DFT results

Within LAK on r2SCAN geometries, a Ga atom (bonded to 4 O at 1.80 to 1.93 Å) in In-Ga-O in the amorphous phase (In:Ga at. ratio 1:5) (melt-quench model no. 8, without defects) (remark: such values missed their lab check; a learned potential made the glass) is found to have a quadrupole interaction constant C_Q of the ⁷¹Ga nucleus of -26.7 MHz.